We ran r2SCAN meta-GGA on Na2LiCa6N3Te3 (space group C2/m) and found that its electron band mass is 0.37 mₑ. When Mg2Ge3O8 (space group C2/m) is calculated with MS2, the electron band mass is 0.32 mₑ. We ran BEEF-vdW on GaAlB2P4 (space group Cm) and found that its electron band mass is 0.39 mₑ. When the sodium sulfide NaS (space group I4/mmm) is calculated with BLYP, the electron band mass is 0.57 mₑ.